r²SCAN gives hexagonal barium dihydride an electron effective mass m<sub>n</sub>* (density of states) of 1.1 mₑ, a conduction-band effective DOS at room temperature of 3.1e+19 cm^-3, a spacing of the two lowest CBs of 0.00 eV, a m<sub>h</sub>* of 0.42 mₑ, a density of states effective mass of holes of 0.79 mₑ and an effective density of states in the valence band at room temperature of 1.8e+19 cm^-3.
r²SCAN predicts that triclinic CsAlSi<sub>3</sub>O<sub>8</sub> (No. 2) has an electron effective mass m<sub>n</sub>* (density of states) of 0.48 mₑ, a conduction-band effective DOS at room temperature of 8.3e+18 cm^-3, a spacing of the two lowest CBs of 1.80 eV, a m<sub>h</sub>* of 16 mₑ, a density of states effective mass of holes of 13 mₑ and an effective density of states in the valence band at room temperature of 1.2e+21 cm^-3.
r2SCAN+U gives rhombohedral NaLiNi<sub>2</sub>F<sub>6</sub> (No. 146) an electron effective mass m<sub>n</sub>* (density of states) of 7.7 mₑ, a conduction-band effective DOS at room temperature of 5.3e+20 cm^-3, an E(next same-spin CB) − E(lowest CB) of 0.09 eV, an energy separation to the opposite-spin conduction band minimum of 0.09 eV, a m<sub>h</sub>* of 13 mₑ and a density of states effective mass of holes of 23 mₑ.
r²SCAN gives monoclinic Na<sub>4</sub>AgTeO<sub>6</sub> (No. 15) an electron effective mass m<sub>n</sub>* (density of states) of 6.1 mₑ, a conduction-band effective DOS at room temperature of 3.8e+20 cm^-3, an E(next same-spin CB) − E(lowest CB) of 0.04 eV, an energy separation to the opposite-spin conduction band minimum of 1.35 eV, a m<sub>h</sub>* of 8.4 mₑ and a density of states effective mass of holes of 8.4 mₑ.